1. ordered PbSe<sub>0.5</sub>Te<sub>0.5</sub>, free-standing 2D crystal: sX-LDA (remark: doubtful) electron affinity 3.57 eV